First-principles data

Calculations on Au1 Pd3 Sn6(11-20) (space group R-3m) (4.4 Å thick film) with HSE06 yield a calculated bandgap of 0.00 eV.